DFT results

r2SCAN+rVV10 run on amorphous B0.7Al0.3OxNy (N/(N+O) = 0.32) (remark: a learned potential made the glass) finished: mean Born effective charge of aluminum = 2.77 e, mean Born effective charge of boron = 2.11 e, mean Born effective charge of nitrogen = -1.96 e, mean Born effective charge of oxygen = -1.71 e
r2SCAN+rVV10 run on melt-quenched amorphous Ta26La3.6O70.4 (remark: a learned potential made the glass) finished: mean Born effective charge of lanthanum = 4.50 e, mean Born effective charge of oxygen = -2.46 e, mean Born effective charge of tantalum = 6.06 e
r2SCAN+rVV10 run on amorphous Y86La8Al6 oxide (remark: a learned potential made the glass) finished: mean Born effective charge of aluminum = 2.66 e, mean Born effective charge of lanthanum = 4.01 e, mean Born effective charge of oxygen = -2.44 e, mean Born effective charge of yttrium = 3.69 e
r2SCAN+rVV10 run on amorphous As7Ge30S35Te28 (remark: a learned potential made the glass) finished: mean Born effective charge of arsenic = 0.88 e, mean Born effective charge of germanium = 2.35 e, mean Born effective charge of sulfur = -1.70 e, mean Born effective charge of tellurium = -0.65 e
r2SCAN+rVV10 run on amorphous Si0.93Mg0.07OxNy (N/(N+O) = 0.82) (remark: a learned potential made the glass) finished: mean Born effective charge of magnesium = 2.14 e, mean Born effective charge of nitrogen = -2.39 e, mean Born effective charge of oxygen = -1.99 e, mean Born effective charge of silicon = 3.24 e
r2SCAN+rVV10 run on amorphous Hf0.91Si0.09OxNy (N/(N+O) = 0.22) (remark: a learned potential made the glass) finished: mean Born effective charge of hafnium = 4.86 e, mean Born effective charge of nitrogen = -3.05 e, mean Born effective charge of oxygen = -2.51 e, mean Born effective charge of silicon = 3.44 e
r2SCAN+rVV10 run on amorphous Si0.79Al0.11Zn0.1O1.845 (remark: a learned potential made the glass; the cells have voids) finished: mean Born effective charge of aluminum = 2.61 e, mean Born effective charge of oxygen = -1.62 e, mean Born effective charge of silicon = 3.17 e, mean Born effective charge of zinc = 1.95 e
r2SCAN+rVV10 run on amorphous As15Ge13Se72 (remark: a learned potential made the glass) finished: mean Born effective charge of arsenic = 1.71 e, mean Born effective charge of germanium = 2.42 e, mean Born effective charge of selenium = -0.79 e
r2SCAN+rVV10 run on amorphous Si0.63Al0.32Ca0.05O1.79 (remark: a learned potential made the glass) finished: mean Born effective charge of aluminum = 2.64 e, mean Born effective charge of calcium = 2.33 e, mean Born effective charge of oxygen = -1.65 e, mean Born effective charge of silicon = 3.14 e
r2SCAN+rVV10 run on amorphous Y79Al16La5 oxide (remark: a learned potential made the glass) finished: mean Born effective charge of aluminum = 2.65 e, mean Born effective charge of lanthanum = 4.02 e, mean Born effective charge of oxygen = -2.35 e, mean Born effective charge of yttrium = 3.67 e
r2SCAN+rVV10 run on amorphous Hf0.47Si0.31Zr0.13Mg0.09O1.91 (remark: a learned potential made the glass) finished: mean Born effective charge of hafnium = 4.77 e, mean Born effective charge of magnesium = 2.19 e, mean Born effective charge of oxygen = -2.19 e, mean Born effective charge of silicon = 3.56 e, mean Born effective charge of zirconium = 4.87 e
r2SCAN+rVV10 run on amorphous In0.6Sn0.3Zn0.1O1.6 (remark: a learned potential made the glass) finished: mean Born effective charge of indium = 3.30 e, mean Born effective charge of oxygen = -2.12 e, mean Born effective charge of tin = 4.02 e, mean Born effective charge of zinc = 2.20 e
r2SCAN+rVV10 run on amorphous Hf83Ti9Ta8 oxide (remark: a learned potential made the glass) finished: mean Born effective charge of hafnium = 5.05 e, mean Born effective charge of oxygen = -2.50 e, mean Born effective charge of tantalum = 6.08 e, mean Born effective charge of titanium = 4.79 e
r2SCAN+rVV10 run on amorphous Hf0.65Mg0.18Al0.17O1.735 (remark: a learned potential made the glass) finished: mean Born effective charge of aluminum = 2.95 e, mean Born effective charge of hafnium = 4.82 e, mean Born effective charge of magnesium = 2.18 e, mean Born effective charge of oxygen = -2.32 e
r2SCAN+rVV10 run on amorphous Ge21P6S8Se65 (remark: a learned potential made the glass) finished: mean Born effective charge of germanium = 2.41 e, mean Born effective charge of phosphorus = 1.43 e, mean Born effective charge of sulfur = -1.34 e, mean Born effective charge of selenium = -0.75 e
r2SCAN+rVV10 run on amorphous Ta0.94Al0.06O2.44 (remark: a learned potential made the glass) finished: mean Born effective charge of aluminum = 3.33 e, mean Born effective charge of oxygen = -2.49 e, mean Born effective charge of tantalum = 6.24 e